DFT results

At the optB88-vdW level, the (112̄0) face of LaIrAs₂ (R3̄m, No. 166) (slab thickness = 4.1 Å) (remark: doubtful: it includes the strain energy of another functional's geometry) shows a surface energy γ of 1.09 J/m2.

At the r2SCAN+D3(BJ)-ATM level, I substituting for Se in ordered W₀.₅Mo₀.₅S₁.₅Se₀.₅ (P3̄m1, No. 164) (1 out of 6) (remark: doubtful: the moment doesn't fit the electron count, so bands are partly filled on this k-mesh) shows a net magnetic moment of the simulation cell (spin only) of 0.625 Bohr magnetons and a highest spin magnetic moment among all atomic sites of 0.136 Bohr magnetons.

At the SCAN+rVV10 level, a neutral vacant Ga site (8-fold site) in BaMg₆Ga₄ (P6̄m2, No. 187) (33-atom supercell, referenced to the pure elements) (remark: doubtful: it includes the strain energy of another functional's geometry) shows a formation energy of 1.24 eV.

At the DFT (PBEsol) level, a (001)-cut slab of Ca₂ScO₃ (thickness ≈ 10 Å, indexed as {110} in the underlying cubic cell, Mg substituted for the outermost Ca) shows an average nearest-neighbor distance of 2.165 Å, a thickness t measured between outermost atomic centres of 8.087 Å and a d_NN between a substituted site and the rest of the film of 2.191 Å.

At the DFT (PBEsol) level, the (101̄0) face of ordered Hf₀.₅Ti₀.₅N (P3̄m1, No. 164) (slab thickness = 3.6 Å) shows a workfunction of 3.45 eV.

According to hybrid DFT (HSE06), Mg2Co3CuO8 (R3m) has a computed max. energy gap near E_F of 2.013 eV, a computed energy separation between the highest filled and lowest empty states of 1.076 eV and a highest spin magnetic moment among all atomic sites of 0.804 Bohr magnetons.

According to hybrid DFT (HSE06), CaRu₂C₂ (I4/mmm, No. 139) has a density of states within about 0.2 eV of the Fermi energy of 0.228 states/eV per atom.

According to HISS, Rh substituting for Co in Cr2Co (I4/mmm) (1 in 9) has a density of states within about 0.4 eV of the Fermi energy of 0.406 states/eV per atom.